{"compound": "hexagonal Mg3Au", "space_group": "No. 185", "method": "r²SCAN", "width of the hyperbolic region [eV]": 0.00}
{"compound": "hexagonal Co3Ir", "space_group": "No. 194", "method": "r²SCAN", "width of the hyperbolic region [eV]": 0.00}